DFT results

r2SCAN run on ordered GaSe0.5S0.5, 2D sheet (remark: doubtful) finished: CBM depth below vacuum = 3.74 eV
rVV10 run on monoclinic W2Mo3S3Se7 (Cm), 2D sheet, N = 2 layers (remark: doubtful) finished: CBM depth below vacuum = 4.29 eV
MACE-MPA-0 (machine-learned potential) run on monoclinic CsKAg4Cl4IBr (Pm), O_i^0, 24-site supercell, all Δμ = 0 relative to the elemental phases finished: ΔEf = 0.51 eV
PBE run on tetragonal lead ruthenium tin oxide Pb2RuSnO6 (I4/m) finished: E_f = -1.13 eV atom⁻¹
PBEsol run on Ti2MoSi6 (C222), (001) surface, 13.0 Å film finished: density of states within about 0.2 eV of the Fermi energy = 0.610 states/eV per atom
PET-OMat-S (machine-learned potential) run on cubic CuIr3 intermetallic (Pm-3m) finished: aggregate shear-wave velocity VS = 2.044 km/s, Debye temperature from elastic wave velocities = 283.6 K
PBE run on tetragonal PtNiGeSi (P4mm), (110) face, t_film = 9.5 Å finished: work function = 4.88 eV
LDA run on orthorhombic cesium manganese sulfide Cs2MnS2 (Ibam) finished: largest atomic spin magnetic moment = 4.572 μ_B